[DFT (r2SCAN)] In-Zn-O in the amorphous phase (In:Zn at. ratio 5:1), O atom (neighbours Zn at 1.98 Å (which has 4 O), In at 2.09 Å (5 O), In at 2.30 Å (6 O), In at 2.31 Å (5 O); 2.71 Å from the defect) at interstitial H (charge -1; as H on metal; nearest metals In at 1.8 Å, In at 2.6 Å, In at 2.7 Å, In at 3.0 Å and In at 3.1 Å) (remark: not checked against measurements; a learned potential made the glass; usually not the lowest form at this charge; without the cell's charged background, about 0.2 eV higher per unit of positive charge; with the core hole its sign may differ): initial-state O 1s binding-energy shift (relative to its element's mean in the defect-free film) = 0.18 eV, initial-state O 1s binding-energy shift (relative to the same atom without the defect) = -0.42 eV
[r2SCAN with half a core hole] In-Ga-O in the amorphous phase (In:Ga at. ratio 1:1), O atom (neighbours Ga at 1.82 Å (which has 4 O), Ga at 1.93 Å (5 O), In at 2.20 Å (5 O)), defect-free, melt-quenched sample 2, broadened by 1 eV, energy scale aligned to the experimental peak of ZnO (remark: such values missed their lab check; a learned potential made the glass): onset of the O K-edge absorption (where the cross-section reaches 0.25 Mb) = 532.41 eV, centroid of the O K-edge absorption (over 528 to 548 eV) = 539.20 eV, peak energy of the O K-edge absorption (1st of 4 peaks) = 535.2 eV, peak energy of the O K-edge absorption (2nd of 4 peaks) = 539.8 eV, peak energy of the O K-edge absorption (3rd of 4 peaks) = 541.4 eV, peak energy of the O K-edge absorption (4th of 4 peaks) = 545.2 eV
[DFT (PBEsol)] wurtzite GaN co-doped with Zn (4.17% of cation sites) and Nb (2.08% of cation sites), stress-free, Ga45Zn2NbN48 SQS supercell, one configuration (remark: not checked against measurements): static permittivity perpendicular to c (at fixed strain) = 10.58, static permittivity along c (at fixed strain) = 11.90
[ωB97M-V/C-PCM//B3LYP-D4] Si–N bond-breaking reaction between HF2⁻ and a cluster mimicking silicon nitride (SiH(OH)2-NHSiH3) under aqueous conditions, 3 extra explicit H2O, [etchant] = 1 M, associative pathway (remark: this method missed its lab check; ωB97M-V's Si-N barriers are far below those from measured etch rates): Gibbs energy barrier at 25 °C (largest rise from the reactants or any minimum reached first) = 60.3 kJ/mol, log10 of the Eyring rate per bond in s⁻¹ (25 °C, 1 mol/L of etchant) = 2.2
[harmonic transition-state theory on r2SCAN+rVV10//rev-vdW-DF2] decomposition of adsorbed CHNH2 to adsorbed CHNH and adsorbed H on silicon-terminated HfSi(210) (indexed with b < c < a) (remark: the same calculation in rev-vdW-DF2 missed its lab check on barriers): log10 of the forward rate constant in s⁻¹ (200 °C) = -0.8, log10 of the forward rate constant in s⁻¹ (300 °C) = 1.7, log10 of the forward rate constant in s⁻¹ (400 °C) = 3.4, log10 of the backward rate constant in s⁻¹ (300 °C, per site at unit coverages) = 3.1
[LAK on r2SCAN geometries] In-Ga-O in the amorphous phase (In:Ga at. ratio 3:1), In atom (bonded to 6 O at 2.08 to 2.37 Å) (the lower in coupling of 2 such), quenched structure 3, no defects (remark: such values missed their lab check, which had only other elements; a learned potential made the glass; the sign means little, as η is near 1): quadrupole coupling C_Q of ¹¹⁵In = 145 MHz
[DFT (r2SCAN)] Ti at the bcc Mo Σ17 (530)[001] symmetric tilt grain boundary, Mo-site substitution at the site of greatest compression, GB area per solute 0.87 nm² (remark: this method missed its lab check): segregation energy from a substitutional site in bulk Mo (negative if bound) = 0.25 eV
[DFT (r2SCAN)] Br/Cu(111) at a coverage of 6.1 atoms/nm², recoil ejection of Br from the surface, Br recoil perpendicular to and away from the surface, outermost site, 3 Br–Cu surface bonds, cell area 0.66 nm², 0 K: mean length of its Br-Cu bonds to the surface (before the kick) = 2.50 Å, Bader charge of the kicked Br (before the kick) = -0.41 e, mean Bader charge of the Cu bonded to it (before the kick) = 0.12 e
[LAK on r2SCAN geometries] Ga-Zn-O in the amorphous phase (Ga:Zn at. ratio 1:5), Zn atom (bonded to 3 O; to 4 O without the defect; 2.76 Å from the defect) at an O vacancy holding two H (charge +2; as one H on metal and a hydroxyl; the missing O was bonded to 4 Zn; nearest metals Zn at 2.1 Å, Zn at 2.2 Å, Zn at 2.3 Å, Zn at 2.8 Å and Zn at 3.7 Å) (remark: such values missed their lab check; a learned potential made the glass): quadrupole coupling C_Q of ⁶⁷Zn = 58.1 MHz
[r2SCAN-D4//ωB97X-D3(BJ)] gas-phase silylation SiHCl3 + SiHCl3 → Si2Cl6 + H2 (remark: not checked against measurements): reaction enthalpy at 298 K = 8.4 kJ/mol
[ωB97M-V//ωB97X-D3(BJ)] TiF(OH)⁺ → TiF⁺ + OH (gas phase) (remark: not checked against measurements; unsure, as CCSD(T) disagrees): dissociation energy at 0 K = 4.77 eV
[PBEsol on HSE06 geometries] 4H-SiC slab with SiO2-covered polar surfaces, interstitial C (charge +2; 2.3 Å into the 4H-SiC from the interface at the C face (000-1) of 4H-SiC; nearest its centre are C at 0.0 Å, C at 1.3 Å and C at 1.3 Å) in a stack (remark: atoms' shifts narrowly missed their lab check; one small model of the interface): initial-state C 1s binding-energy shift caused by the defect (one atom 2.7 Å from the defect's centre, the higher in value of 2 sorts there) = 0.95 eV, initial-state Si 2p binding-energy shift caused by the defect (one atom 2.7 Å from the defect's centre) = 1.31 eV, initial-state C 1s binding-energy shift caused by the defect (one atom 2.9 Å from the defect's centre, the lower in value of 2 sorts there) = 0.99 eV, initial-state C 1s binding-energy shift caused by the defect (one atom 2.9 Å from the defect's centre, the higher in value of 2 sorts there) = 1.24 eV, initial-state Si 2p binding-energy shift caused by the defect (one atom 3.1 Å from the defect's centre) = 1.28 eV, initial-state C 1s binding-energy shift caused by the defect (mean over 2 atoms 3.3 Å from the defect's centre) = 1.02 eV